{"compound": "diffusion of the Al vacancy along the Σ9 (221)[1-10] symmetric tilt grain boundary in CsCl-type RuAl", "method": "RPBE", "remark": "not checked against measurements; not relaxed in its magnetic state", "point-defect segregation energy from bulk RuAl (negative if exothermic) [eV]": -1.14}